Computed values

| formula | system | method | remark | W 4f7/2 XPS peak position on a Fermi-referenced binding-energy scale calibrated with one measured line [eV] | ΔBE(W 4f7/2) vs. the substrate peak [eV] |
|---|---|---|---|---|---|
| pristine tungsten (110) substrate | surface W atom (bonded to 10 W, and to 2 C of the adsorbate; level with the adsorbate-free surface's top heavy atom) beside reacted W(CO)6 (split into C5O5W (on W) and CO (on W)), surface coverage 0.88 nm⁻² | RPBE ΔSCF on r2SCAN+rVV10 geometries | its lab check passed, but had no case like this; other products may be lower | 31.05 | -0.34 |